Calculated properties

crystal; space group; system; functional; remark; A_iso(¹⁹³Ir) [MHz]
bixbyite In2O3; -; Ir at the In position, charge +3, spin 3/2, on the In site with 6 O at a mean 2.18 Å, about S6 symmetry, nucleus: Ir with 6 O at 1.93 Å, part of the defect and with the most spin; PBEsol on HSE06 geometries; "transition-metal guests' couplings missed their lab check; much of the isotropic part may be the PAW potential's error; the PAW potential made test molecules' isotropic parts too large; the orbital term is left out, and may be large; the isotropic part lacks core polarization"; -36.9
monoclinic HfO2; P21/c; Ir on Hf's site, charge 0, spin 1/2, about C1 symmetry, nucleus: Ir with 6 O at 1.94 to 2.13 Å, part of the defect and with the most spin; PBEsol on HSE06 geometries; "transition-metal guests' couplings missed their lab check; much of the isotropic part may be the PAW potential's error; the PAW potential made test molecules' isotropic parts too large; the orbital term is left out, and may be large; the isotropic part lacks core polarization"; -24.3